Simulation summary

amorphous SiO2 with 4.1 OH per nm², reaction O-H* + WCl5 → O-WCl4* + HCl, 1.45 nm² cell; HSE06-D3(BJ)//r2SCAN+rVV10 with a ωB97M-V cluster correction (remark: r2SCAN+rVV10 missed its lab check on barriers; a lower path may exist; one patch of a glass that a learned potential made; the saddle may be that of another motion; the slab has a lower form); E_TS relative to the separated reactants -0.67 eV